First-principles data

At the r2SCAN + spin-orbit coupling level, BaCeAg₂Br₈ [P-1, #2] shows a spin splitting ΔEVB of 0.00 meV, a valence-band spin-splitting coefficient α of 0.00 eV Å, a spin-orbit-induced spin splitting in the conduction band of 0.00 meV and a spin-splitting parameter α of the conduction band of 0.00 eV Å.
At the r2SCAN + spin-orbit coupling level, tetragonal BaPbO3 [I4/mcm] shows a spin splitting ΔEVB of 0.00 meV, a valence-band spin-splitting coefficient α of 0.00 eV Å, a spin-orbit-induced spin splitting in the conduction band of 0.00 meV and a spin-splitting parameter α of the conduction band of 0.00 eV Å.
According to r2SCAN + spin-orbit coupling, GeSbCl [P2/m] has a spin splitting ΔEVB of 0.00 meV, a valence-band spin-splitting coefficient α of 0.00 eV Å, a spin-orbit-induced spin splitting in the conduction band of 0.00 meV and a spin-splitting parameter α of the conduction band of 0.00 eV Å.
At the r2SCAN + spin-orbit coupling level, RaZnAsF [P4/nmm, #129] shows a spin splitting ΔEVB of 0.00 meV, a valence-band spin-splitting coefficient α of 0.00 eV Å, a spin-orbit-induced spin splitting in the conduction band of 0.00 meV and a spin-splitting parameter α of the conduction band of 0.00 eV Å.
At the r2SCAN + spin-orbit coupling level, Sr₂SeO₅ [I4mm, #107] shows a spin splitting ΔEVB of 0.00 meV and a spin-orbit-induced spin splitting in the conduction band of 0.00 meV.
At the r2SCAN + spin-orbit coupling level, YPS [Pnma, #62] shows a spin splitting ΔEVB of 0.00 meV, a valence-band spin-splitting coefficient α of 0.00 eV Å, a spin-orbit-induced spin splitting in the conduction band of 0.00 meV and a spin-splitting parameter α of the conduction band of 0.00 eV Å.
According to r2SCAN + spin-orbit coupling, C₁₄H₂₀N₂O₂ [P2₁/c, #14] has a spin splitting ΔEVB of 0.00 meV, a valence-band spin-splitting coefficient α of 0.00 eV Å, a spin-orbit-induced spin splitting in the conduction band of 0.00 meV and a spin-splitting parameter α of the conduction band of 0.00 eV Å.
According to r2SCAN + spin-orbit coupling, TlBi₃O₄Br₂ [Amm2, #38] has a spin splitting ΔEVB of 3 meV, a spin-orbit-induced spin splitting in the conduction band of 93 meV and a spin-splitting parameter α of the conduction band of 1.0 eV Å.
According to r2SCAN + spin-orbit coupling, RbRaNbS₄ [P2₁/m, #11] has a spin splitting ΔEVB of 0.00 meV, a valence-band spin-splitting coefficient α of 0.00 eV Å, a spin-orbit-induced spin splitting in the conduction band of 0.00 meV and a spin-splitting parameter α of the conduction band of 0.00 eV Å.
At the r2SCAN + spin-orbit coupling level, NaAgPdF₆ [P-31c, #163] shows a spin splitting ΔEVB of 0.00 meV, a valence-band spin-splitting coefficient α of 0.00 eV Å, a spin-orbit-induced spin splitting in the conduction band of 0.00 meV and a spin-splitting parameter α of the conduction band of 0.00 eV Å.
At the r2SCAN + spin-orbit coupling level, BaGeB2Se6 [P1] shows a spin splitting ΔEVB of 6 meV, a valence-band spin-splitting coefficient α of 0.15 eV Å and a spin-orbit-induced spin splitting in the conduction band of 27 meV.
According to r2SCAN + spin-orbit coupling, BaAu2SnSe4 [I222] has a spin splitting ΔEVB of 24 meV, a valence-band spin-splitting coefficient α of 0.33 eV Å, a spin-orbit-induced spin splitting in the conduction band of 4 meV and a spin-splitting parameter α of the conduction band of 0.19 eV Å.